r2SCAN+rVV10 predicts that Fm-3m Co2FeAl(110) on Fd-3m Si(110) (remark: this method failed a lab check: work of separation) has a work of separation of 3.74 J/m².
r2SCAN+rVV10 gives P-1 Te3SeO8(001) on P42/mnm SnO2(100) a work of separation of 0.349 J/m², a shortest distance across of 2.16 Å and an interface dipole of -1.44 eV.
r2SCAN+rVV10 predicts that Cmcm NiB(010) on Pbcm CaNb2O4(100) (remark: this method failed a lab check: work of separation) has a work of separation of 1.65 J/m².
r2SCAN+rVV10 with HSE06 band edges gives an I-42m Cu₂HgSiTe₄(001)/Pbam PbZrO₃(001) junction a valence offset (film less substrate) of 1.40 eV and a conduction offset (film less substrate) of -1.44 eV.
r2SCAN+rVV10 predicts that F-43m BeTe(110) deposited on I-42d AgAlS₂(101) has a work of separation of 0.390 J/m², a shortest distance across of 2.08 Å and an interface dipole of -0.394 eV.
r2SCAN+rVV10 gives Fd-3m La2Zr2O7(110) on I4/mcm Ba3SiO5(112) a work of separation of 0.936 J/m², a shortest distance across of 2.25 Å and an interface dipole of 2.22 eV.
r2SCAN+rVV10 with HSE06 band edges gives R-3m Y₂C(0001) deposited on P6₃/mmc WS₂(0001) (remark: this method failed a lab check: a barrier's change between two metals on one substrate) an electron barrier of 0.813 eV and a hole barrier of 0.691 eV.
r2SCAN+rVV10 with HSE06 band edges predicts that a Fm-3m RbCl(110)/F-43m GaAs(110) junction has a valence offset (film less substrate) of -3.17 eV and a conduction offset (film less substrate) of 1.81 eV.